[scalar-relativistic ωB97M-V] isolated neutral Li–Re diatomic system, lowest electronic state found, head-on collision, by centre-of-mass energy (remark: not checked against measurements): r_min at 300 eV = 0.535 Å, r_min at 1000 eV = 0.3503 Å, r_min at 3000 eV = 0.2198 Å
[r²SCAN+rVV10] Ru(acac)3 adsorbed on amorphous Si3N4 with 4.3 NH2 and 4.3 NH per nm², coverage 0.43 per nm², intact (remark: one small patch, and a learned potential made the glass; the surface is metastable, as it has a lower form): nearest nonbonded approach of adsorbate O to surface H = 2.33 Å, largest Δd(Ru-O) on adsorption = 0.035 Å, largest Δd(C-O) on adsorption = 0.017 Å, largest Δd(C-C) on adsorption = -0.012 Å
[r²SCAN+rVV10] initially bare monoclinic HfO2(-111), after adsorbing 5.3 HCl per nm², 1.31 nm² cell (remark: a rebuilt layer, which a real surface needn't reach; from a provisional projection): average ICOHP of the H-O bonds for added H coordinated to 1 O = -8.87 eV, mean BO(H–O) by ICOBI, added H bonded to 1 O = 0.73
[LDA on r²SCAN+rVV10 geometries] free-standing θ-Al2O3(001) slab (C2/m) with 4 cation layers, indexed on a 11.8 × 2.9 × 5.6 Å cell, bare (remark: not checked against measurements): energy of the crystal that it was cut from relative to the bulk α (corundum, R-3c) phase = 127.8 meV per cation
[ωB97M-V//ωB97X-D3(BJ)] gaseous Rh(NMe2)2⁺, singlet, cation of: bis(dimethylamido)rhodium (remark: a ground state's spin is unsure; spin-contaminated): singlet–triplet splitting ΔE_ST (triplet minus singlet, no ZPE) = 0.10 eV, ΔE_el (quintet − singlet) = 0.26 eV
[rev-vdW-DF2] O_Sc in Al3Sc(111) (Al/Sc-terminated, site depth 2.6 Å), O relaxes off the site (remark: this method missed its lab check on pure metals; metastable, as the impurity lies lower away from the site): substitution energy of O for Sc (O referenced to gas-phase H2O minus H2, Sc to solid Sc) = 1.13 eV, E_seg (vs. equivalent site 4.9 Å deep, negative when this site is preferred) = -0.55 eV
[PBEsol on rescaled r²SCAN geometries] MoSi2 (I4/mmm, no. 139), freestanding 1.81-nm-thick (110)-oriented thin film, 8 atomic layers, with 5.6 N atoms/nm² adsorbed in an ordered layer on the top face, 300 K, current along [1-1-1] (remark: not checked against measurements): ballistic-limit G/W (chemical potential shift Δμ = -0.2 eV) = 4.14 G₀/nm, ballistic-limit G/W (chemical potential shift Δμ = -0.1 eV) = 4.41 G₀/nm, ballistic-limit G/W (chemical potential shift Δμ = +0.1 eV) = 5.55 G₀/nm, ballistic-limit G/W (chemical potential shift Δμ = +0.2 eV) = 5.64 G₀/nm
[HSE] wurtzite GaN co-doped with Ca (16.7% of cation sites) and Ge (16.7% of cation sites), stress-free, one quasi-random Ga32Ca8Ge8N48 cell (remark: not checked against measurements): static dielectric constant perpendicular to c at fixed strain = 10.30, ε_33^S (static) = 11.38
[r²SCAN] θ-TaN, gallium-on-tantalum substitution (remark: not checked against measurements): V_rel = 0.3 Å3, slope of the defect formation energy versus biaxial strain in the (001) plane (tensile positive) = 37 meV/%, formation energy change per unit tensile strain under [100] uniaxial stress = 13 meV/%
[GGA-PBEsol] Al0.75Sc0.25N:Mg,O (rock salt, Mg cation fraction 4.17%, O anion fraction 4.17%), stress-free, one quasi-random Al34Sc12Mg2N46O2 cell (remark: the same calculation in HSE06 missed its lab check): calculated band-gap energy (counting any defect levels) = 1.8 eV
[transition-state theory on r²SCAN-D4//PBE0-D3(BJ)] the gas-phase reaction Zr(NHEt)(NMe2)3 → ZrH(NMe2)3 + HN=CHMe (remark: not checked against measurements; the saddle lies below the separated products): log10 of the HPL rate constant k∞ in s⁻¹ at 200 °C = -5.1, log10 of the HPL rate constant k∞ in s⁻¹ at 300 °C = -1.9, log10 of the HPL rate constant k∞ in s⁻¹ at 400 °C = 0.3
[GGA-PBEsol] amorphous SiO2 surface with 4.1 OH groups per nm², band of the bend of OH bonded to Si (mixed with the Si-O stretch of OH bonded to Si; motion of the slab's own bonds; one mode per cell) at the reacting site after the step O-H* + Si2Cl6 → O-Si(SiCl3)Cl2* + HCl (SiCl3 = trichlorosilyl), 1.5 nm² cell (remark: not checked against measurements; one small patch, and a learned potential made the glass; the product may have lower forms; rough, from few k-points): IR intensity per cell summed over both in-plane directions = 370 km/mol
[transition-state theory with Eckart tunneling on CCSD(T)//ωB97X-D3(BJ)] insertion GeCl4(g) + SiCl2(g) → GeCl3SiCl3(g) (remark: the same calculation in ωB97M-V missed its lab check on rates; may be far slower at low pressure; its basis overbinds saddles with such heavy atoms, so the barrier is probably too low): common logarithm of the high-pressure limiting rate coefficient in cm³ molecule⁻¹ s⁻¹ at 100 °C = -20.7, common logarithm of the high-pressure limiting rate coefficient in cm³ molecule⁻¹ s⁻¹ at 200 °C = -19.5, common logarithm of the high-pressure limiting rate coefficient in cm³ molecule⁻¹ s⁻¹ at 300 °C = -18.6, common logarithm of the high-pressure limiting rate coefficient in cm³ molecule⁻¹ s⁻¹ at 400 °C = -18.0
[RPBE + transition-state theory with r²SCAN vibrations] Rh (Fm-3m) (remark: the same calculation in r2SCAN missed its lab check on diffusion in compounds, but not in pure metals): diffusion activation energy Q of Rh for net transport, not tracer diffusion, at 300 °C = 3.43 eV, lg D of Rh at 100 °C, mass-transport diffusivity rather than tracer diffusivity, D in cm² s⁻¹ = -46.1, lg D of Rh at 300 °C, mass-transport diffusivity rather than tracer diffusivity, D in cm² s⁻¹ = -29.9, lg D of Rh at 400 °C, mass-transport diffusivity rather than tracer diffusivity, D in cm² s⁻¹ = -25.4
[harmonic transition-state theory on RPBE//rev-vdW-DF2] Ti(NH3)Br(ads) → TiBr(ads) + NH3(ads) on mixed-terminated (N/Ti) TiN(100): 200 °C forward rate constant, log10(k/s⁻¹) = 6.3, 300 °C forward rate constant, log10(k/s⁻¹) = 7.4, 400 °C forward rate constant, log10(k/s⁻¹) = 8.1
[r²SCAN + harmonic transition-state theory] silicon dangling bond back-bonded to three carbon atoms near the interface of SiO2 on the polar basal faces of 4H-SiC (model #3), 0.6 Å into the 4H-SiC from interface 1, the Si face, (0001), of 4H-SiC against SiO2, total charge +1, reaction: Si-H + H on an anion → bare Si + H2 (remark: one path at one site in one model; only H's modes are counted; no tunnelling; the same calculation in HSE06 missed its lab check): reverse H/D kinetic isotope effect at 125 °C = 2.1, reverse H/D kinetic isotope effect at 400 °C = 2.0